When brittle cleavage parallel to the (0001) crystallographic plane of trigonal hafnium diselenide (HfSe2) (P-3m1) (1T polytype, cut between atomic planes 3.10 Å apart, with Se outermost on both sides) is calculated with r2SCAN+rVV10 (remark: on a k-mesh that may miss the band edges), the computed E_g (rigid opening δ = 0.15 Å) is 0.78 eV, the computed E_g (rigid opening δ = 0.3 Å) is 0.79 eV, the computed E_g (rigid opening δ = 0.45 Å) is 0.79 eV, the computed E_g (rigid opening δ = 0.6 Å) is 0.80 eV, the computed E_g (rigid opening δ = 0.64 Å) is 0.80 eV and the computed E_g (rigid opening δ = 0.8 Å) is 0.80 eV.
We ran DFT-r2SCAN on brittle cleavage parallel to the (111) crystallographic plane of cubic aluminum nitride (AlN) (F-43m) (cut between atomic planes 1.89 Å apart, with Al outermost on one side and N on the other) (remark: on a k-mesh that may miss the band edges) and found that its computed E_g (rigid opening δ = 1.4 Å) is 0.16 eV, its computed E_g (rigid opening δ = 1.9 Å) is 0.00 eV, its computed E_g (rigid opening δ = 2.6 Å) is 0.00 eV and its computed E_g (rigid opening δ = 3.6 Å) is 0.00 eV.
We ran HSE06 on r2SCAN geometries on cubic strontium fluoride (SrF2) (Fm-3m) (fluorite-type structure, in tension along [111], other stresses relaxed) (remark: on a coarse k-mesh that may miss the band edges) and found that its bandgap at the r2SCAN peak stress is 8.69 eV.
When brittle cleavage along a (10-10) sheet of P solutes occupying N lattice sites in hexagonal gallium nitride (GaN) (P6_3mc) (wurtzite structure, 1.51 P per nm² or 1 per 4 primitive cells of the plane, neutral cell, cut between atomic planes 1.84 Å apart, with Ga and N outermost on both sides) is calculated with DFT-r2SCAN (remark: on a k-mesh that may miss the band edges), the computed E_g (rigid opening δ = 0.25 Å) is 1.80 eV, the computed E_g (rigid opening δ = 0.45 Å) is 1.53 eV, the computed E_g (rigid opening δ = 0.65 Å) is 1.27 eV, the computed E_g (rigid opening δ = 0.9 Å) is 0.98 eV, the computed E_g (rigid opening δ = 1.4 Å) is 0.57 eV and the computed E_g (rigid opening δ = 2.2 Å) is 0.30 eV.
We ran DFT-r2SCAN on an ordered alloy with bismuth at a site fraction x = 1/16 on the germanium sublattice of germanium (Ge) (Fd-3m) (neutral Ge15Bi cell of symmetry F-43m, in tension along [111], other stresses relaxed) (remark: on a k-mesh that may miss the band edges) and found that its computed band gap at 11.2% tensile strain (highest occupied to lowest unoccupied level, zero if the solute adds carriers) is 0.00 eV and its computed band gap at 11.9% tensile strain (highest occupied to lowest unoccupied level, zero if the solute adds carriers) is 0.00 eV.